## Ca2YMgS4 (P2/m)
r²SCAN results
mean Bader charge (Ca): 1.45 e
mean Bader charge (Y): 1.85 e
mean Bader charge (Mg): 1.72 e
mean Bader charge (S): -1.62 e

## Ti<sub>3</sub>NbC (C2/m, no. 12)
r²SCAN results
formation energy: -0.35 eV per atom